Within PBEsol, the band of the O-H stretch of OH bonded to B and Hf (mixed with the O-H stretch of weakly hydrogen-bonded OH bonded to Si; one mode per cell) at the reacting site after the step B-O-H* + HfCl4 → B-O-HfCl3* + HCl (earlier: BCl3 binds at O-H and loses Cl as HCl, then H2O replaces the grafted group's Cl with OH, releasing HCl (twice)) on hydroxylated (101) face of α-cristobalite SiO2 with 4.9 OH nm⁻² present as single silanols (slab model with a cell area of 1.6 nm²) (remark: not checked against measurements; the product may have lower forms; rough, from few k-points) is found to have an IR band intensity per simulation cell (sum over both field directions parallel to the surface) of 190 km/mol.